Calculated properties

a C dangling bond (backed by three Si, a C adatom over a second-layer C) near the interface of SiO2 on the polar faces of 4H-SiC (0.5 Å into the amorphous SiO2 from interface 1, the Si face, (0001), of 4H-SiC against SiO2, total charge 0, reaction: C• + H2 → C-H + H) was studied in LC-ωPBE (remark: one path at one site in one model; the released atom ends up bonded, not free; the same calculation in HSE06 missed its lab check), where its forward reaction barrier equals 0.68 eV, its E_a,rev equals 3.09 eV and its reaction energy ΔE_r (E_FS − E_IS) equals -2.41 eV.
a regular Si-O bond near the interface of HfO2/SiO2 on Si0.75Ge0.25(001) strained to Si (0.5 Å into the amorphous SiO2 from interface 1, the upper (001) face of Si0.75Ge0.25 against SiO2, total charge 0, reaction: Si-O + HF → Si-F + H-O) was studied in DFT (r2SCAN) (remark: one path at one site in one model; not checked against measurements), where its forward reaction barrier equals 0.96 eV, its E_a,rev equals 0.79 eV and its reaction energy ΔE_r (E_FS − E_IS) equals 0.18 eV.
Within hybrid DFT (HSE06), non-defect O atom near the interface of a-InGaZnO₄ with an a-SiO₂ overlayer (1.5 Å into the amorphous SiO2 from interface 2, total charge +1, reaction: among the atoms of O-H, a step that breaks Ga-O, Zn-O, Zn-O and O-H and forms Ga-O and O-H) (remark: one path at one site in one model; a more direct path may be much lower; an end point may not be fully relaxed; more than one step, with one saddle converged; the path dips below its start; not checked against measurements) is found to have a forward reaction barrier of 1.16 eV.
an unsaturated bond on a Si atom bonded to three N atoms, close to the interface of Si₃N₄ on GaN(11̄00) (5.0 Å into the amorphous Si3N4 from interface 2, total charge 0, reaction: Si• + H2 → Si-H + H) was studied in RPBE (remark: one path at one site in one model; the released atom ends up bonded, not free; an end point may not be fully relaxed; the bonds that change differ from those named; more than one step, with one saddle converged; not checked against measurements), where its forward reaction barrier equals 0.51 eV.
Within hybrid DFT (HSE06), non-defect O atom near the interface of a-InGa₃Zn₂O₈ with an a-Al₂O₃ overlayer (0.3 Å into the amorphous InGa3Zn2O8 from interface 1, total charge +1, reaction: O-H → H on another O, sought towards the channel's middle) (remark: one path at one site in one model; not checked against measurements) is found to have a forward reaction barrier of 0.32 eV, an E_a,rev of 0.69 eV and a reaction energy ΔE_r (E_FS − E_IS) of -0.37 eV.
Within DFT (r2SCAN), an O vacancy near the interface of nitrided SiO2 on Si(001) (1.1 Å into the Si from interface 1, total charge 0, reaction: Si-Si + H2 → Si-H + H-Si) (remark: one path at one site in one model; not checked against measurements) is found to have a forward reaction barrier of 1.80 eV, an E_a,rev of 1.61 eV and a reaction energy ΔE_r (E_FS − E_IS) of 0.20 eV.
Within HISS, a Si dangling bond (backed by three Si) near the interface of HfSiO4 on Si(001) (0.5 Å into the Si from interface 2, the lower (001) face of Si against HfSiO4, total charge +1, reaction: Si-H + H on an anion → bare Si + H2) (remark: one path at one site in one model; the H2 is bound to the site; the reactants have a lower arrangement; the same calculation in HSE06 missed its lab check) is found to have a forward reaction barrier of 1.31 eV and a reaction energy ΔE_r (E_FS − E_IS) of 1.22 eV.
Within r2SCAN+rVV10, Si dangling bond back-bonded to one Ge, one O and one Si near the interface of HfO₂/SiO₂ on Si₀.₅Ge₀.₅(001) pseudomorphically strained to Si (0.4 Å into the Si0.5Ge0.5 from interface 4, the lower (001) face of Si0.5Ge0.5 against SiO2, total charge 0, reaction: Si• + H2 → Si-H + H) (remark: one path at one site in one model; the released atom ends up bonded, not free; the same calculation in HSE06 missed its lab check) is found to have a forward reaction barrier of 1.00 eV.
Within DFT (r2SCAN), an O vacancy near the interface of amorphous HfO2 on amorphous In3GaZn2O8 (6.3 Å into the amorphous In3GaZn2O8 from interface 2, total charge +2, reaction: H in the O vacancy + H on a nearby anion → the vacancy + H2) (remark: one path at one site in one model; not checked against measurements) is found to have a forward reaction barrier of 1.43 eV.
Si dangling-bond defect of the N_2O≡Si type near the interface of Si₄O₅N₂ on Si(001) (1.9 Å into the amorphous Si4O5N2 from interface 1, total charge 0, reaction: Si• + HCl → Si-Cl + H) was studied in hybrid DFT (HSE06) (remark: one path at one site in one model; an end point may not be fully relaxed; not checked against measurements), where its forward reaction barrier equals 0.90 eV, its E_a,rev equals 0.54 eV and its reaction energy ΔE_r (E_FS − E_IS) equals 0.37 eV.
Within hybrid DFT (HSE06), a Si dangling bond (backed by two O and one Si) near the interface of SiO2 on Si0.75Ge0.25(110) strained to Si (1.4 Å into the amorphous SiO2 from interface 1, total charge 0, reaction: Si-H + H2O → Si-OH + H2) (remark: one path at one site in one model; not checked against measurements) is found to have a forward reaction barrier of 1.73 eV.
an O monovacancy near the interface of ZnO(112̄0) capped with amorphous Al₂O₃ (5.5 Å into the ZnO from interface 1, total charge +1, reaction: H in the O vacancy → the vacancy + H on a nearby anion) was studied in DFT (r2SCAN) (remark: one path at one site in one model; not checked against measurements), where its forward reaction barrier equals 1.88 eV.
Within RPBE, O vacancy in the vicinity of the a-InGaZn₄O₇/a-Al₂O₃ interface (1.4 Å into the amorphous InGaZn4O7 from interface 2, total charge 0, reaction: the O vacancy + H2 → 2 H on its cations) (remark: one path at one site in one model; the reactants have a lower arrangement; not checked against measurements) is found to have a forward reaction barrier of 0.83 eV and a reaction energy ΔE_r (E_FS − E_IS) of -0.32 eV.
Within HISS, an unsaturated Ga bond with As_2O back-bonds near the interface of Al₂O₃ on cation-terminated In₀.₅Ga₀.₅As(001) (0.5 Å into the In0.5Ga0.5As from interface 2, the lower cation-terminated (001) face of In0.5Ga0.5As against Al2O3, total charge 0, reaction: Ga-H + H′2 → Ga-H′ + HH′) (remark: one path at one site in one model; the reactants have a lower arrangement; not checked against measurements) is found to have a forward reaction barrier of 0.24 eV and a reaction energy ΔE_r (E_FS − E_IS) of -0.65 eV.
Within hybrid DFT (HSE06), a regular Si-N bond near the interface of Si3N4 on Si(001) (0.5 Å into the Si from interface 1, total charge 0, reaction: Si-N + H2O → Si-OH + H-N) (remark: one path at one site in one model; the start is hardly a minimum; not checked against measurements) is found to have a forward reaction barrier of 0.02 eV and a reaction energy ΔE_r (E_FS − E_IS) of -0.64 eV.
a Si dangling bond (backed by three Si) near the interface of Al2O3 on Si(001) (0.9 Å into the Si from interface 1, the upper (001) face of Si against Al2O3, total charge 0, reaction: Si-H + H2O → Si-OH + H2) was studied in HISS (remark: one path at one site in one model; a route with other bond changes is lower; an end point may not be fully relaxed; more than one step, with one saddle converged; not checked against measurements), where its forward reaction barrier equals 0.76 eV.
Within RPBE, an N dangling bond (backed by two Si) near the interface of Si₂N₂O on Si(001) (0.9 Å into the amorphous Si2N2O from interface 1, total charge 0, reaction: N-H → bare N + H in a nearby bond) (remark: one path at one site in one model; the bonds that change differ from those named; not checked against measurements) is found to have a forward reaction barrier of 2.30 eV, an E_a,rev of 1.75 eV and a reaction energy ΔE_r (E_FS − E_IS) of 0.55 eV.
a regular Hf-O bond near the interface of monoclinic HfO2(001) on amorphous SiO2 (0.3 Å into the monoclinic HfO2 from interface 1, total charge 0, reaction: Hf-O + H2O → Hf-OH + H-O) was studied in RPBE (remark: one path at one site in one model; not checked against measurements), where its forward reaction barrier equals 1.32 eV, its E_a,rev equals 0.75 eV and its reaction energy ΔE_r (E_FS − E_IS) equals 0.57 eV.
non-defect Hf-O bond near the interface of a-InGaZnO₄ covered by a-HfO₂ (1.5 Å into the amorphous HfO2 from interface 2, total charge 0, reaction: Hf-O + H2 → Hf-H + H-O) was studied in hybrid DFT (HSE06) (remark: one path at one site in one model; an end point may not be fully relaxed; not checked against measurements), where its forward reaction barrier equals 0.71 eV, its E_a,rev equals 0.39 eV and its reaction energy ΔE_r (E_FS − E_IS) equals 0.32 eV.
Within HISS, non-defect In-O bond near the interface of a-InGaZn₄O₇ covered by a-HfO₂ (0.7 Å into the amorphous InGaZn4O7 from interface 2, total charge 0, reaction: among the atoms of In-O + H2O, a step that breaks Zn-O, O-Hf, Hf-O, Hf-O and O-H and forms In-O, Zn-O, Hf-O and O-H) (remark: one path at one site in one model; a more direct path may be much lower; not checked against measurements) is found to have a forward reaction barrier of 0.62 eV and an E_a,rev of 0.43 eV.
O vacancy in the vicinity of the a-SiO₂/a-Al₂O₃ interface (0.6 Å into the amorphous Al2O3 from interface 1, total charge +2, reaction: H in the O vacancy + H on a nearby anion → the vacancy + H2) was studied in DFT (r2SCAN) (remark: one path at one site in one model; the H2 is bound to the site; not checked against measurements), where its forward reaction barrier equals 0.94 eV, its E_a,rev equals 0.15 eV and its reaction energy ΔE_r (E_FS − E_IS) equals 0.79 eV.
Within DFT (r2SCAN), a Ge3≡Ge• dangling bond near the Al₂O₃/Ge(001) interface (0.7 Å into the Ge from interface 1, the upper (001) face of Ge against Al2O3, total charge +1, reaction: among the atoms of Ge-H + H in a bond of the channel, a step that breaks Ge-Ge, Ge-H, Ge-O and Ge-H and forms Ge-Ge, Ge-O and O-H) (remark: one path at one site in one model; a more direct path may be much lower; the start is hardly a minimum; more than one step, with one saddle converged; not checked against measurements) is found to have a forward reaction barrier of 0.02 eV.
a vacant O site near the interface of amorphous Al₂O₃ on bixbyite-phase In₂O₃(001) (0.0 Å into the amorphous Al2O3 from interface 2, total charge 0, reaction: the O vacancy + H2 → 2 H on its cations) was studied in RPBE (remark: one path at one site in one model; not checked against measurements), where its forward reaction barrier equals 0.34 eV, its E_a,rev equals 0.66 eV and its reaction energy ΔE_r (E_FS − E_IS) equals -0.32 eV.
a regular O atom near the interface of amorphous Al2O3 on β-Ga2O3(-201) (3.1 Å into the amorphous Al2O3 from interface 1, total charge +1, reaction: O-H → H on another O, sought towards the channel's middle) was studied in DFT (r2SCAN) (remark: one path at one site in one model; not checked against measurements), where its forward reaction barrier equals 0.21 eV, its E_a,rev equals 0.30 eV and its reaction energy ΔE_r (E_FS − E_IS) equals -0.09 eV.
an N dangling bond (backed by two Si) near the interface of Si3N4 on the polar faces of Al0.25Ga0.75N (5.5 Å into the amorphous Si3N4 from interface 1, the metal face, (0001), of Al0.25Ga0.75N against Si3N4, total charge 0, reaction: N• + H2 → N-H + H) was studied in hybrid DFT (HSE06) (remark: one path at one site in one model; an end point may not be fully relaxed; more than one step, with one saddle converged; not checked against measurements), where its forward reaction barrier equals 0.07 eV.
Within HISS, oxygen vacancy near the Al₂O₃/GaN(0001) interface (0.8 Å into the amorphous Al2O3 from interface 1, the Ga face, (0001), of GaN against Al2O3, total charge +2, reaction: H in the O vacancy + H on a nearby anion → the vacancy + H2) (remark: one path at one site in one model; not checked against measurements) is found to have a forward reaction barrier of 1.85 eV, an E_a,rev of 0.60 eV and a reaction energy ΔE_r (E_FS − E_IS) of 1.25 eV.
an O vacancy near the interface of amorphous HfO2 on amorphous InGa3Zn2O8 (0.7 Å into the amorphous InGa3Zn2O8 from interface 1, total charge +1, reaction: H in the O vacancy → the vacancy + H on a nearby anion) was studied in hybrid DFT (HSE06) (remark: one path at one site in one model; not checked against measurements), where its forward reaction barrier equals 0.85 eV, its E_a,rev equals 1.18 eV and its reaction energy ΔE_r (E_FS − E_IS) equals -0.34 eV.
a regular B-N bond near the interface of h-BN on monolayer MoS2 (1.8 Å into the h-BN from interface 1, total charge 0, reaction: among the atoms of B-N + H2, a step that breaks H-H and forms B-H and N-H) was studied in RPBE (remark: one path at one site in one model; a more direct path may be much lower; an end point may not be fully relaxed; may include a change elsewhere in the stack; not checked against measurements), where its forward reaction barrier equals 1.68 eV and its E_a,rev equals 0.55 eV.
Within DFT (r2SCAN), O vacancy in the vicinity of the a-In₃GaZn₂O₈/a-Al₂O₃ interface (0.4 Å into the amorphous In3GaZn2O8 from interface 1, total charge +1, reaction: H in the O vacancy → the vacancy + H on a nearby anion) (remark: one path at one site in one model; not checked against measurements) is found to have a forward reaction barrier of 1.75 eV, an E_a,rev of 1.51 eV and a reaction energy ΔE_r (E_FS − E_IS) of 0.25 eV.
O vacancy in the vicinity of the a-InGaZnO₄/a-Al₂O₃ interface (5.1 Å into the amorphous Al2O3 from interface 2, total charge 0, reaction: the O vacancy + H2 → 2 H on its cations) was studied in HISS (remark: one path at one site in one model; not checked against measurements), where its forward reaction barrier equals 0.69 eV, its E_a,rev equals 1.92 eV and its reaction energy ΔE_r (E_FS − E_IS) equals -1.23 eV.
Within DFT (r2SCAN), a Si dangling bond (backed by two Si and one O) near the interface of HfO2 on Si(001) (0.4 Å into the Si from interface 1, the upper (001) face of Si against HfO2, total charge 0, reaction: Si• + HF → Si-F + H) (remark: one path at one site in one model; the released atom ends up bonded, not free; an end point may not be fully relaxed; more than one step, with one saddle converged; the reactants have a lower arrangement; not checked against measurements) is found to have a forward reaction barrier of 0.24 eV.
Within hybrid DFT (HSE06), non-defect Al-O bond near the interface of a-Al₂O₃ covered by a-HfO₂ (0.3 Å into the amorphous Al2O3 from interface 2, total charge 0, reaction: Al-O + H2O → Al-OH + H-O) (remark: one path at one site in one model; not checked against measurements) is found to have a forward reaction barrier of 0.82 eV, an E_a,rev of 0.08 eV and a reaction energy ΔE_r (E_FS − E_IS) of 0.75 eV.